Calculated properties

Q: What does r2SCAN+rVV10 with HSE06 band edges give for the Te (10-10)/TiCoSb (100) heterointerface?
A: The Ev(Te) - Ev(TiCoSb) is 0.50 eV and the Ec(Te) - Ec(TiCoSb) is -0.49 eV.

Q: What does r2SCAN+rVV10 with HSE06 band edges give for the ZnSnAs2 (110)/AlInP2 (112) [zincblende (110)] heterointerface, lattice match 3 (remark: not checked against measurements)?
A: The Ev(ZnSnAs2) - Ev(AlInP2) is 0.78 eV and the Ec(ZnSnAs2) - Ec(AlInP2) is -0.76 eV.

Q: What does r2SCAN+rVV10 with dielectric-dependent hybrid r2SCAN band edges give for the InAs (100)/CdSnAs2 (100) heterointerface, lattice match 3 (remark: not checked against measurements)?
A: The Ev(InAs) - Ev(CdSnAs2) is -0.05 eV and the Ec(InAs) - Ec(CdSnAs2) is 0.05 eV.

Task: estimate the r2SCAN+rVV10 with HSE06 band edges result for the CuGaSe2 (110)/cubic ZnS (110) heterointerface.
Answer: Ev(CuGaSe2) - Ev(ZnS) 1.30 eV